r2SCAN+rVV10 predicts that AlTiSe3 (space group P63/mmc) has a density of 4.61 g/cm³, an energy above competing phases of 90 meV/atom, a cohesive energy of 4.45 eV/atom and a states at Fermi level of 0.23 per eV per atom.